DFT results

1. reaction WOCl4(g) + e⁻ → WOCl3⁺(g) + Cl(g) + 2e⁻: r²SCAN-D4//ωB97X-D3(BJ) (remark: not checked against measurements) thermochemical threshold energy at 0 K 10.96 eV
2. electron-impact ion-pair formation from gas-phase CuF2 giving CuF⁺ and F⁻: CCSD(T)//ωB97X-D3(BJ) (remark: not checked against measurements) thermochemical threshold energy at 0 K 10.98 eV